First-principles data

1. a 6-atom Mn cluster on bare WC(0001), ending in W, lowest heaped or upright form: r2SCAN+rVV10 (remark: the heaped form may be barely stable, or a saddle) minimum Mn–Mn distance within the cluster 2.42 Å, shortest interatomic distance to W in the surface 2.65 Å, overall charge state of the cluster from Bader charge analysis 0.73 e, Hirshfeld-partitioned net spin moment on the supported cluster 16.4 μB, cluster adhesion energy referenced to the unrelaxed gas-phase cluster in its supported shape (positive means bound) 12.86 eV